Computed values

Formula  System  Method  Remark  Result
Ti substituted for one Ta atom 3.3 Å beneath the N-terminated (101̄1) surface of ε-TaN  -  r2SCAN+rVV10 on rescaled rev-vdW-DF2 geometries  the same calculation in rev-vdW-DF2 missed its lab check on pure metals  substitution energy (Ti taken from solid Ti, Ta returned to solid Ta) -0.75 eV
Si-terminated MnP-type RhSi(011) surface with one Si atom of its top plane replaced by Pd  unit cell with b < a < c  RPBE on rescaled rev-vdW-DF2 geometries  the same calculation in rev-vdW-DF2 missed its lab check on pure metals  substitution energy (Pd taken from solid Pd, Si returned to solid Si) 1.61 eV; segregation energy (from the like site 4.2 Å deep, negative if this site is favored) -1.32 eV
substitutional Pd at a site 4.6 Å below the Ta(110) surface  -  r2SCAN+rVV10 on rescaled rev-vdW-DF2 geometries  the same calculation in rev-vdW-DF2 missed its lab check on pure metals  substitution energy (Pd taken from solid Pd, Ta returned to solid Ta) -0.78 eV
Na_W substitutional defect in amorphous W₅₀Si₂₀N₃₀  mean value over the sites sampled  r2SCAN meta-GGA  not checked against measurements; a learned potential made the glass  substitution energy (against bulk Na and bulk W) 1.39 eV
As in place of one Ti atom 1.3 Å below the Si-terminated C49-TiSi2(021) surface  axes a < c < b, As relaxes off the site  BEEF-vdW on rescaled rev-vdW-DF2 geometries  the same calculation in rev-vdW-DF2 missed its lab check on pure metals; the real surface would probably be partly covered by its own adatoms; metastable, as the impurity lies lower away from the site  substitution energy (As taken from gaseous AsH3 minus 3/2 H2, Ti returned to solid Ti) 1.74 eV
Zn in place of one Si atom 5.0 Å below the Ni/Si-terminated NiSi(010) surface  axes b < a < c  RPBE on rescaled rev-vdW-DF2 geometries  the same calculation in rev-vdW-DF2 missed its lab check on pure metals  substitution energy (Zn taken from solid Zn, Si returned to solid Si) 0.69 eV
Re_Ti substitutional defect in amorphous TiB₂  mean value over the sites sampled  RPBE on r2SCAN geometries  not checked against measurements; a learned potential made the glass  substitution energy (against bulk Re and bulk Ti) 1.20 eV
substitutional Hf at the Mo site 4.6 Å below the Mo/Si-terminated (110) surface of tetragonal MoSi₂  -  r2SCAN+rVV10 on rescaled rev-vdW-DF2 geometries  the same calculation in rev-vdW-DF2 missed its lab check on pure metals  substitution energy (Hf taken from solid Hf, Mo returned to solid Mo) 1.16 eV
substitutional Zr at a site 0.7 Å below the Mo(111) surface  -  RPBE on rescaled rev-vdW-DF2 geometries  the same calculation in rev-vdW-DF2 missed its lab check on pure metals  substitution energy (Zr taken from solid Zr, Mo returned to solid Mo) -0.19 eV; segregation energy (from the like site 5.2 Å deep, negative if this site is favored) -0.32 eV
substitutional Zr at a site 3.0 Å below the Ru(101̄0) surface  -  rev-vdW-DF2  this method missed its lab check on pure metals  substitution energy (Zr taken from solid Zr, Ru returned to solid Ru) -0.66 eV; segregation energy (from the like site 4.6 Å deep, negative if this site is favored) -0.24 eV
K_Ru substitutional defect in amorphous Ru₄₆W₂₈N₂₆  mean value over the sites sampled  RPBE on r2SCAN geometries  not checked against measurements; a learned potential made the glass; only 2 sites gave a value  substitution energy (against bulk K and bulk Ru) 3.60 eV
Pd in place of one Rh atom 4.0 Å below the Rh(110) surface  -  r2SCAN+rVV10 on rescaled rev-vdW-DF2 geometries  the same calculation in rev-vdW-DF2 missed its lab check on pure metals  substitution energy (Pd taken from solid Pd, Rh returned to solid Rh) 0.29 eV; segregation energy (from the like site 5.2 Å deep, negative if this site is favored) 0.00 eV
Y_Ti substitutional defect in amorphous Ti₄₇N₃₃O₂₀  mean value over the sites sampled  r2SCAN meta-GGA  not checked against measurements; a learned potential made the glass  substitution energy (against bulk Y and bulk Ti) 0.73 eV
Y_Ti substitutional defect in amorphous Ti₃₈B₂₅N₃₇  mean value over the sites sampled  PBEsol on r2SCAN geometries  not checked against measurements; a learned potential made the glass  substitution energy (against bulk Y and bulk Ti) 0.96 eV
Re_Ru substitutional defect in amorphous Ru₅₀Ti₅₀  mean value over the sites sampled  RPBE on r2SCAN geometries  not checked against measurements; a learned potential made the glass  substitution energy (against bulk Re and bulk Ru) 0.58 eV
La on W's site in amorphous W50Si20N30  mean over sites  r2SCAN meta-GGA  not checked against measurements; a learned potential made the glass; the glass settled further at some sites  substitution energy (against bulk La and bulk W) 0.61 eV
Li_Ni substitutional defect in amorphous Ni₅₅W₄₅  mean value over the sites sampled  PBEsol on r2SCAN geometries  not checked against measurements; a learned potential made the glass  substitution energy (against bulk Li and bulk Ni) 0.93 eV
Ta-site V in amorphous Cu₅₀Ta₅₀  mean value over the sites sampled  PBEsol on r2SCAN geometries  not checked against measurements; a learned potential made the glass; only 2 sites gave a value  substitution energy (against bulk V and bulk Ta) 0.13 eV
Sc in place of one Si atom 5.6 Å below the Si-terminated ZrSi2(021) surface  axes c < a < b, Sc relaxes off the site  rev-vdW-DF2  this method missed its lab check on pure metals  substitution energy (Sc taken from solid Sc, Si returned to solid Si) 1.21 eV
Zr in place of one W atom 5.1 Å below the Si-terminated tetragonal WSi2(112) surface  -  r2SCAN+rVV10 on rescaled rev-vdW-DF2 geometries  the same calculation in rev-vdW-DF2 missed its lab check on pure metals  substitution energy (Zr taken from solid Zr, W returned to solid W) 0.59 eV
Be_Zr substitutional defect in amorphous Ru₅₀Zr₅₀  mean value over the sites sampled  RPBE on r2SCAN geometries  not checked against measurements; a learned potential made the glass; only 1 site gave a value  substitution energy (against bulk Be and bulk Zr) 1.68 eV
Ag substituting for one Si atom at a depth of 2.1 Å in Sc-terminated ScSi(010)  lattice parameters c < a < b  r2SCAN+rVV10 on rescaled rev-vdW-DF2 geometries  the same calculation in rev-vdW-DF2 missed its lab check on pure metals  substitution energy (Ag taken from solid Ag, Si returned to solid Si) 1.64 eV; segregation energy (from the like site 5.4 Å deep, negative if this site is favored) -0.20 eV
Ta on Ti's site in amorphous Ti35Al15N50  mean over sites  r2SCAN meta-GGA  not checked against measurements; a learned potential made the glass  substitution energy (against bulk Ta and bulk Ti) 1.26 eV
Sb on Ta's site in amorphous Ta40W35Si25  mean over sites  PBEsol on r2SCAN geometries  not checked against measurements; a learned potential made the glass; only 2 sites gave a value  substitution energy (against bulk Sb and bulk Ta) 1.99 eV